Calculated properties

compound  space group  system  method  result
bixbyite lanthana  -  Al_La center, 24d site, 6-fold O coordination, mean distance 2.45 Å  DFT-r2SCAN  minimum Al–O interatomic distance in charge state +2 1.80 Å; Δr(Al) from the lattice site, q = +2 0.62 Å; minimum Al–O interatomic distance in charge state 0 1.86 Å; Δr(Al) from the lattice site, q = 0 0.30 Å; minimum Al–O interatomic distance in charge state -1 1.82 Å; Δr(Al) from the lattice site, q = -1 0.73 Å
ordered PbZr0.5Ti0.5O3  R3m, No. 160  Al_Ti center  DFT-r2SCAN  minimum Al–O interatomic distance in charge state +1 1.90 Å; Δr(Al) from the lattice site, q = +1 0.13 Å